Simulation summary

Within BEEF-vdW, NaLiAg$_2$Sr$_2$S$_4$ (Cm) is found to have an effective mass of electrons of 0.24 mₑ.

Ba$_2$ZrPbO$_6$ (Fm-3m) was studied in r²SCAN, where its effective mass of electrons equals 0.38 mₑ.

Within SCAN+rVV10, Sr$_2$RuGaO$_6$ (Fm-3m) (remark: not the ground state) is found to have an effective mass of electrons of 1.13 mₑ.

Within GGA-PBEsol, Cs2TiI2Br4 (#139) (remark: doubtful) is found to have an effective mass of electrons of 1.62 mₑ.

Within PBEsol+D3(BJ), Cs$_3$RbTe$_2$ (P-4m2) is found to have an effective mass of electrons of 0.31 mₑ.

Within GGA-PBEsol, Lu$_2$Sc$_2$InN$_5$ (R3m) is found to have an effective mass of electrons of 0.30 mₑ.

BaSrAuO2I (C2/m) was studied in GGA-PBEsol (remark: doubtful), where its effective mass of electrons equals 0.62 mₑ.

Cd$_4$Zn$_2$SSe$_5$ (P3m1) was studied in GGA-PBEsol, where its effective mass of electrons equals 0.07 mₑ.

NaAgF$_2$ (P2$_1$/m) was studied in SOGGA, where its effective mass of electrons equals 0.58 mₑ.

Al$_5$P$_2$Sb$_3$ (I-4m2) was studied in GGA-PBEsol, where its effective mass of electrons equals 0.19 mₑ.

Fr6S2IBr (P-6m2) was studied in r²SCAN, where its effective mass of electrons equals 0.32 mₑ.

Within PBEsol+D3(BJ), CaSbO2Cl (P21/m) is found to have an effective mass of electrons of 0.74 mₑ.

BaGeTe2 (#166) was studied in HSE06, where its effective mass of electrons equals 0.21 mₑ.

Within TASK, Sr$_3$CdC$_4$N$_8$ (R-3m) is found to have an effective mass of electrons of 0.61 mₑ.

Within GGA-PBEsol, Rb$_2$ZnH$_4$ (I4/mmm) is found to have an effective mass of electrons of 0.33 mₑ.

ScGaAl$_2$N$_4$ (P-42m) was studied in AM05, where its effective mass of electrons equals 0.32 mₑ.

Ga$_5$In$_3$N$_8$ (P3m1) was studied in GGA-PBEsol, where its effective mass of electrons equals 0.07 mₑ.

ScIn3GaN5 (R3m) was studied in r²SCAN, where its effective mass of electrons equals 0.13 mₑ.

RbK4AuAs2 (#166) was studied in MS1, where its effective mass of electrons equals 0.25 mₑ.

AgCaCoH$_6$ (F-43m) was studied in LDA, where its effective mass of electrons equals 0.68 mₑ.

Within GGA-PBEsol, AgMg$_2$GaSe$_4$ (I-42m) is found to have an effective mass of electrons of 0.13 mₑ.

Zn2Si2SbAs3 (C2) was studied in MGGAC, where its effective mass of electrons equals 0.27 mₑ.

Cs$_2$PbCl$_4$Br$_2$ (I4/mmm) was studied in GGA-PBEsol, where its effective mass of electrons equals 0.35 mₑ.

CaMgS$_2$ (P4/mmm) was studied in GGA-PBEsol, where its effective mass of electrons equals 0.34 mₑ.